First-principles data

At the r2SCAN+SOC level, HfS3 in P21/m shows an intrinsic carrier concentration n_i at T = 900 K of 3.3e+16 cm⁻³.

At the DFT-r2SCAN level, RuAsO4 in I41md (at 300 K) shows a wavenumber below which vibrational modes carry 50% of the heat current of 93 cm⁻¹ and a wavenumber below which vibrational modes carry 90% of the heat current of 249 cm⁻¹.

At the DFT-r2SCAN level, BaAu in Pnma, #62 shows a plasma energy ħω_p along a of 2.7 eV, a plasma frequency along the b axis of 3.2 eV and a plasma energy along the c axis of 2.7 eV.

At the HSE06+SOC level, negative charge carriers (e⁻) in LuBiO₄ in P2/c, #13 shows a Seebeck coefficient S at T = 600 K and doping concentration 1e+18 cm⁻³ of -454 μV/K, a Seebeck coefficient S at T = 600 K and doping concentration 1e+19 cm⁻³ of -260 μV/K and a Seebeck coefficient S at T = 600 K and doping concentration 1e+20 cm⁻³ of -100 μV/K.